First-principles data

a heterobilayer with SnSe2 on top of polar CuBiP2Se6 (√3×√3 on 1×1, 30° twist, polar layer lattice-matched by strain, its polarization P directed away from SnSe2, contact at its Cu-free surface) was studied in rev-vdW-DF2 (remark: not checked against measurements), where its conduction band offset (SnSe2's edge minus the polar layer's) equals -0.262 eV and its conduction band edge of SnSe2 relative to the vacuum below the polar layer equals -4.916 eV.